| crystal | space group | case | theory | VRH Poisson's ratio | longitudinal wave velocity of the polycrystalline aggregate [km/s] | isotropic aggregate VS [km/s] | Debye temperature from elastic constants [K] | experiment |
|---|---|---|---|---|---|---|---|---|
| vacancy-ordered double perovskite PtRb2Cl6 | - | on the lattice of Cs2PtCl6 | r2SCAN | 0.195 | 2.042 | 1.258 | 132.3 | - |
| B1 RbF | - | - | PBE | 0.274 | 3.415 | 1.904 | 219.9 | Poisson's ratio 0.303 (rock salt, single crystal, 300 K, Hill average from single-crystal constants, ultrasonic pulse), longitudinal speed of sound 3.416 km/s (rock salt, 295 K, Hill average of single-crystal constants, ultrasonic pulse), transverse speed of sound 1.828 km/s (rock salt, 295 K, Hill average of single-crystal constants, ultrasonic pulse), Debye temperature 216 K (NaCl structure, 298 K, from Debye-Waller factors, X-ray/neutron diffraction or Mossbauer) |
| 3C-SiC | F-43m | at 2 GPa | PBE | 0.167 | 12.14 | 7.682 | 1153 | SiC (3C, F-43m) at ambient pressure: Debye temperature 1200 K; SiC (cubic, F-43m) at ambient pressure: longitudinal speed of sound 11.2 km/s; SiC (phase not stated) at ambient pressure: transverse speed of sound 7.3 km/s; SiC (β, F-43m) at ambient pressure: Poisson's ratio 0.19 |
| Mo2TiNb | Cmmm | - | r2SCAN | 0.358 | 5.806 | 2.727 | 360.8 | - |